Crystal & Space group & Case & Method & Energy of formation of the defect with the Fermi energy at the gap centre, in the growth limit that favours it [eV] & Midgap interstitial formation energy E$_{form}$ relative to the elemental phase [eV] \\
\hline
tetragonal ordered Mg$_{0.5}$Zn$_{0.5}$S & No. 115 & Na interstitial defect & the study of a defect (r²SCAN, against HSE06's band edges) & 0.98 & -0.04 \\